Simulation summary

platinum silicide (Pnma), unsupported nanowire of diameter 1.35 nm with its axis along [010], made, Pt₁₇Si₁₇ per period, 34 atoms in total / r²SCAN / average bond length change upon relaxation from the ideal cut: 0.0 % / greatest width of the nanowire between atomic centres: 12.4 Å
rhodium silicide (Pnma), unsupported nanowire of diameter 0.79 nm with its axis along [100], made, Rh₁₀Si₁₀ per period, 20 atoms in total / r²SCAN (remark: partly reconstructed from the ideal cut) / average bond length change upon relaxation from the ideal cut: -0.8 % / greatest width of the nanowire between atomic centres: 6.5 Å
ZrSi2 (Cmcm), free-standing 1.32 nm diameter [001] nanowire, 30 atoms per repeat, as Zr10Si20 / r²SCAN / average bond length change upon relaxation from the ideal cut: -1.1 % / greatest width of the nanowire between atomic centres: 12.5 Å
niobium disilicide (P6₂22), unsupported nanowire of diameter 1.18 nm with its axis along [2-1-10], made, Nb₁₂Si₂₄ per period, 36 atoms in total / r²SCAN (remark: partly reconstructed from the ideal cut; magnetic here, unlike the bulk, perhaps spuriously) / average bond length change upon relaxation from the ideal cut: -1.0 % / greatest width of the nanowire between atomic centres: 11.7 Å
iridium (Fm-3m), unsupported nanowire of diameter 2.04 nm with its axis along [100], made, 88 atoms/cell / r²SCAN / average bond length change upon relaxation from the ideal cut: -0.9 % / greatest width of the nanowire between atomic centres: 19.4 Å
PdSi (Pnma), free-standing 0.64 nm diameter [100] nanowire, 12 atoms per repeat, as Pd6Si6 / r²SCAN / average bond length change upon relaxation from the ideal cut: -3.2 % / greatest width of the nanowire between atomic centres: 5.2 Å
OsSi (Pm-3m), free-standing 0.87 nm diameter [111] nanowire, 24 atoms per repeat, as Os12Si12 / r²SCAN / average bond length change upon relaxation from the ideal cut: -1.7 % / greatest width of the nanowire between atomic centres: 7.0 Å
Cu₂Al₃ (P-3m1), unsupported nanowire of diameter 1.16 nm with its axis along [2-1-10], made, Al₁₈Cu₁₂ per period, 30 atoms in total / r²SCAN (remark: magnetic here, unlike the bulk, perhaps spuriously) / average bond length change upon relaxation from the ideal cut: -0.4 % / greatest width of the nanowire between atomic centres: 11.0 Å